We ran r²SCAN on Sr2NiCu3 (space group Fmmm) and found that its hyperbolic window width is 0.00 eV and its interband ε<sub>2</sub> averaged over 800–2500 nm is 19.
We ran r²SCAN on Cu<sub>6</sub>Zn<sub>5</sub>In (space group Cmmm, #65) and found that its hyperbolic window width is 0.00 eV and its interband ε<sub>2</sub> averaged over 800–2500 nm is 8.3.
We ran r²SCAN on La<sub>3</sub>Ni<sub>2</sub>Pd<sub>2</sub>Si<sub>4</sub> (space group Immm, #71) and found that its hyperbolic window width is 0.00 eV and its interband ε<sub>2</sub> averaged over 800–2500 nm is 31.
We ran r²SCAN on LaYPd<sub>2</sub>In<sub>4</sub> (space group Amm2, #38) and found that its hyperbolic window width is 0.00 eV and its interband ε<sub>2</sub> averaged over 800–2500 nm is 32.
We ran r²SCAN on Ni2PtSi4 (space group R-3m) and found that its hyperbolic window width is 0.00 eV and its interband ε<sub>2</sub> averaged over 800–2500 nm is 16.
When MgRuGa (space group Pmmm) is calculated with r²SCAN, the hyperbolic window width is 0.00 eV and the interband ε<sub>2</sub> averaged over 800–2500 nm is 17.
We ran r²SCAN on Zn<sub>17</sub>In<sub>2</sub> (space group R-3m, #166) and found that its hyperbolic window width is 0.00 eV and its interband ε<sub>2</sub> averaged over 800–2500 nm is 93.
When BaAu<sub>2</sub>GaAl (space group P4/nmm, #129) is calculated with r²SCAN, the hyperbolic window width is 0.00 eV and the interband ε<sub>2</sub> averaged over 800–2500 nm is 44.